Simulation summary

Compound	Case	Theory	Remark	Result
CoCp(CO)2/AlI₃/H₂ thermal ALD process for CoAl on Al/Co-terminated CoAl(110)	doses: 10 Pa for 2 s then 100 Pa for 10 s then 100 Pa for 10 s, with 5 s purges	a mean-field microkinetic model on rev-vdW-DF2 (worse than guessing on published processes)	this model missed its lab check; the model has no sink for the precursor's carbon, so any that stays limits growth; no growth of CoAl; that may be false, as this functional puts deposition too far uphill	net GPC (Al, 300 °C) 0.00 atoms/nm²; net GPC (Co, 300 °C) 0.00 atoms/nm²
thermal ALD of TiAl on Al-terminated γ-TiAl(110) from TiI4, then Al(C2H5)3	doses: 10 Pa for 2 s then 100 Pa for 10 s, with 5 s purges	a mean-field microkinetic model on rev-vdW-DF2 (worse than guessing on published processes)	this model missed its lab check; saturation is unsure, as dense layers rebuild the surface; self-limited growth, with solid TiC favoured	net GPC (Al, 200 °C) 0.17 atoms/nm²; net GPC (Ti, 200 °C) 0.17 atoms/nm²
thermal ALD of IrAl on Al/Ir-terminated IrAl(110) from IrCp(CO)2, then Al(N(CH3)2)3, then H2	doses: 10 Pa for 2 s then 100 Pa for 10 s then 100 Pa for 10 s, with 5 s purges	a mean-field microkinetic model on rev-vdW-DF2 (worse than guessing on published processes)	this model missed its lab check; the model has no sink for the precursor's carbon, so any that stays limits growth; self-limited growth, with solid C favoured	net GPC (Al, 200 °C) 1.2 atoms/nm²; net GPC (Ir, 200 °C) 1.2 atoms/nm²; net GPC (Al, 400 °C) 7.0 atoms/nm²; net GPC (Ir, 400 °C) 5.6 atoms/nm²
Al₃Ti film grown by thermal ALD from successive TiI₄, Al(CH₃)₂Cl and H₂ exposures, in that order, on Al-terminated Al₃Ti(110)	doses: 10 Pa for 2 s then 100 Pa for 10 s then 100 Pa for 10 s, with 5 s purges	a mean-field microkinetic model on RPBE//rev-vdW-DF2 (worse than guessing on published processes)	this model missed its lab check; saturation is unsure, as dense layers rebuild the surface; etching, with solid C favoured; that may be false, as this functional puts deposition too far uphill; the amount may depend on the film's assumed reach; the co-reactant alone keeps depositing its own metal	net GPC (Al, 300 °C) -11 atoms/nm²; net GPC (Ti, 300 °C) -3.8 atoms/nm²
thermal ALD of RuAl on Al-terminated RuAl(100) from Ru(CO)5, then AlCl3, then H2	doses: 10 Pa for 2 s then 100 Pa for 10 s then 100 Pa for 10 s, with 5 s purges	a mean-field microkinetic model on RPBE//rev-vdW-DF2 (worse than guessing on published processes)	this model missed its lab check; growth from the precursor alone may be false; the model has no sink for the precursor's carbon, so any that stays limits growth; no growth of RuAl, with solid C favoured; that may be false, as this functional puts deposition too far uphill	net GPC (Al, 100 °C) 0.00 atoms/nm²; net GPC (Ru, 100 °C) 0.00 atoms/nm²; net GPC (Al, 200 °C) 0.00 atoms/nm²; net GPC (Ru, 200 °C) 0.00 atoms/nm²; net GPC (Al, 300 °C) 0.00 atoms/nm²; net GPC (Ru, 300 °C) 0.00 atoms/nm²
thermal ALD of Al3Ta on Al-terminated Al3Ta(110) from TaI5, then AlCl3, then H2	doses: 10 Pa for 2 s then 100 Pa for 10 s then 100 Pa for 10 s, with 5 s purges	a mean-field microkinetic model on rev-vdW-DF2 (worse than guessing on published processes)	this model missed its lab check; growth from the precursor alone may be false; saturation is unsure, as dense layers rebuild the surface; no growth of Al3Ta; that may be false, as this functional puts deposition too far uphill	net GPC (Al, 100 °C) 0.00 atoms/nm²; net GPC (Ta, 100 °C) 0.00 atoms/nm²; net GPC (Al, 300 °C) 0.00 atoms/nm²; net GPC (Ta, 300 °C) 0.00 atoms/nm²; net GPC (Al, 400 °C) 0.00 atoms/nm²; net GPC (Ta, 400 °C) 0.00 atoms/nm²
thermal ALD of CuAl2 on Al-terminated θ-CuAl2(001) from Cu(P(CH3)3)(acac), then Al(CH3)3, then H2	doses: 10 Pa for 2 s then 100 Pa for 10 s then 100 Pa for 10 s, with 5 s purges, acac: acetylacetonate	a mean-field microkinetic model on RPBE//rev-vdW-DF2 (worse than guessing on published processes)	this model missed its lab check; the precursor already loosens a ligand as it lands; the model has no sink for the precursor's carbon, so any that stays limits growth; saturation is unsure, as dense layers rebuild the surface; no growth of CuAl2, with solid Al2O3 favoured; that may be false, as this functional puts deposition too far uphill	net GPC (Al, 100 °C) 0.00 atoms/nm²; net GPC (Cu, 100 °C) 0.00 atoms/nm²
thermal ALD of NiAl on Al/Ni-terminated NiAl(110) from Ni(tmeda)Cl2, then AlH3(N(CH3)3)	doses: 10 Pa for 2 s then 100 Pa for 10 s, with 5 s purges, tmeda: tetramethylethylenediamine	a mean-field microkinetic model on optB88-vdW//rev-vdW-DF2 (worse than guessing on published processes)	this model missed its lab check; the model has no sink for the precursor's carbon, so any that stays limits growth; the cycles deposit an excess of the co-reactant's metal, off the film's composition, with solid C favoured; the amount may depend on the film's assumed reach; the co-reactant alone keeps depositing its own metal; the cycles swing, perhaps falsely, and their mean is taken	net GPC (Al, 100 °C) 17000 atoms/nm²; net GPC (Ni, 100 °C) 14 atoms/nm²
three-step thermal ALD of RhAl with RhCl₃, AlCl₃ and H₂ pulses, in that order, on RhAl(110) with mixed Al–Rh termination	doses: 10 Pa for 2 s then 100 Pa for 10 s then 100 Pa for 10 s, with 5 s purges	a mean-field microkinetic model on r2SCAN+rVV10//rev-vdW-DF2 (worse than guessing on published processes)	this model missed its lab check; growth from the precursor alone may be false; saturation is unsure, as dense layers rebuild the surface; unlimited, CVD-like growth from an endless supply of gas, off the film's composition	net GPC (Al, 300 °C) 2.8 atoms/nm²; net GPC (Rh, 300 °C) 6.1 atoms/nm²; net GPC (Al, 400 °C) 0.15 atoms/nm²; net GPC (Rh, 400 °C) 270 atoms/nm²
thermal ALD of Al3Sc on Al/Sc-terminated Al3Sc(111) from Sc(N(CH3)2)3, then AlI3, then H2	doses: 10 Pa for 2 s then 100 Pa for 10 s then 100 Pa for 10 s, with 5 s purges	a mean-field microkinetic model on rev-vdW-DF2 (worse than guessing on published processes)	this model missed its lab check; growth from the precursor alone may be false; the model has no sink for the precursor's carbon, so any that stays limits growth; saturation is unsure, as dense layers rebuild the surface; etching, with solid C favoured; that may be false, as this functional puts deposition too far uphill; the amount may depend on the film's assumed reach	net GPC (Al, 400 °C) -11 atoms/nm²; net GPC (Sc, 400 °C) -3.8 atoms/nm²